Computed values

Task: estimate the transition-state theory on r2SCAN+rVV10 (no better than guessing on published processes) result for the initial uptake of methoxo(methyl)bis(methylcyclopentadienyl)hafnium with no inhibitor on bare Cu(111) vs. a-SiO2 (4.1 OH/nm²) (precursor pressure of 10 Pa) (remark: this method missed its lab check on sticking probabilities; first steps on ideal surfaces, not a film's selectivity; one patch of a glass that a learned potential made; the limits are for a further step that takes 1 s or no time; the reference surface relaxed to a lower form; the slab has a lower form; this approach missed its lab check on selectivity; uptake on Cu(111) may be too high).
Answer: minimum log10 ratio of the uptake rate on Cu(111) to that on SiO2 at 150 °C -5.2, minimum log10 ratio of the uptake rate on Cu(111) to that on SiO2 at 250 °C -5.1, minimum log10 ratio of the uptake rate on Cu(111) to that on SiO2 at 350 °C -4.3, upper limit of log10 of the uptake rate on Cu(111) over that on SiO2 at 150 °C 0.0, upper limit of log10 of the uptake rate on Cu(111) over that on SiO2 at 250 °C -0.1 and upper limit of log10 of the uptake rate on Cu(111) over that on SiO2 at 350 °C 0.0